Calculated properties

ThBaSe₃ (Pnma), species: Se, start: crystal; r2SCAN (remark: the crystal is unstable); reaction energy for release of solid selenium: 2.84 eV per Se atom
NaKSe (Pnma); r2SCAN+rVV10; reaction energy for release of solid selenium: 3.95 eV per Se atom; weight loss as selenium in the first decomposition step: 56.0 %
ThAc₃PSe₅ (Pmn2₁); r2SCAN+rVV10 (remark: the crystal is unstable); reaction energy for release of solid selenium: 1.00 eV per Se atom
K2Cu2HfSe4 (C2/m); r2SCAN; reaction energy for release of solid selenium: 0.81 eV per Se atom; weight loss as selenium in the first decomposition step: 7.5 %
Ca3PbSe4 (Pm-3m); r2SCAN (remark: the crystal is unstable); reaction energy for release of solid selenium: 1.25 eV per Se atom